DFT results

bare Ge(100), with buckled dimers (p(2×2)), surface Ge atom (bonded to 3 Ge, and to C of the adsorbate; 0.4 Å below the adsorbate-free surface's top heavy atom) beside reacted AlMe2Cl (split into CH3AlCl (on Ge) and CH3 (on Ge)), coverage 0.78 per nm²
functional: r2SCAN+rVV10
remark: other products may be lower
shortest bond length Ge-Ge: 2.46 Å
longest bond length Ge-Ge: 2.51 Å
bond length Ge-C (to the adsorbate): 1.96 Å